Computed values

NaIrSe2 [R-3m] by GGA-PBEsol => highest zone-center phonon frequency of the computed cell 220.7 1/cm
chalcopyrite silver thioaluminate by r²SCAN => highest zone-center phonon frequency of the computed cell 440.8 1/cm
Ge2N2O [Cmc21] by GGA-PBEsol => highest zone-center phonon frequency of the computed cell 881.1 1/cm
w-boron monoarsenide by r²SCAN => highest zone-center phonon frequency of the computed cell 729.3 1/cm
Ra2SO [Imm2] by PET-MAD-S 1.6+D3(BJ) (machine-learned potential) => highest zone-center phonon frequency of the computed cell 346.4 1/cm, ΔE$_{mix}$ vs. P63/mmc RaO and P63/mmc RaS 94.67 meV/atom
CsKBr2 [R-3m] by r²SCAN => highest zone-center phonon frequency of the computed cell 118.3 1/cm
Cd$_{3}$Te$_{2}$Se [Cm] by GGA-PBEsol => highest zone-center phonon frequency of the computed cell 176.2 1/cm, ΔE$_{mix}$ vs. R3m CdSe and R3m CdTe 12.11 meV/atom
Mg4Pb2Se5S [C2/m] by HSE => highest zone-center phonon frequency of the computed cell 307.6 1/cm, ΔE$_{mix}$ vs. P$\bar{3}$m1 Mg$_{2}$PbS$_{3}$ and P$\bar{3}$m1 Mg$_{2}$PbSe$_{3}$ 3.103 meV/atom
ordered InOCl$_{0.5}$Br$_{0.5}$ [Pmm2] by rVV10 => highest zone-center phonon frequency of the computed cell 592.5 1/cm
Al3InNP2As [Pm] by GGA-PBEsol => highest zone-center phonon frequency of the computed cell 594.3 1/cm, ΔE$_{mix}$ vs. Pm Al$_{4}$NP$_{2}$As and Pm In$_{4}$NP$_{2}$As 22.68 meV/atom
KGaTe$_{2}$ (potassium gallium telluride) [I4/mcm] by r²SCAN => highest zone-center phonon frequency of the computed cell 226.6 1/cm
Sn3Hg2PbS6 [P-31m] by PET-MAD-S 1.6 (machine-learned potential) => highest zone-center phonon frequency of the computed cell 280.8 1/cm
MgZrTiO$_{5}$ (magnesium zirconium titanium oxide) [Cmc2$_{1}$] by HSE => highest zone-center phonon frequency of the computed cell 769.5 1/cm, ΔE$_{mix}$ vs. Cmcm MgTi$_{2}$O$_{5}$ and Cmcm MgZr$_{2}$O$_{5}$ 14.90 meV/atom
SrSn$_{2}$S$_{3}$ (strontium tin sulfide) [C2/m] by GGA-PBEsol => highest zone-center phonon frequency of the computed cell 245.9 1/cm
YMn2Sn2 [Fmmm] by r²SCAN (remark: doubtful: the cells may be in different spin or electronic states, so their differences needn't come from the stated change) => highest zone-center phonon frequency of the computed cell 237.2 1/cm
K$_{4}$Ca$_{4}$Bi$_{3}$As (potassium calcium bismuth arsenide) [I4mm] by GGA-PBEsol => highest zone-center phonon frequency of the computed cell 227.5 1/cm, ΔE$_{mix}$ vs. P4/nmm KCaAs and P4/nmm KCaBi 6.209 meV/atom